With r²SCAN, we obtain for trigonal Mg4ZnIn7 (No. 164) a states at the Fermi level of 0.34 per eV per atom. Calculations on CoSn3Te (P21) with r²SCAN+rVV10 yield a states at the Fermi level of 0.41 per eV per atom.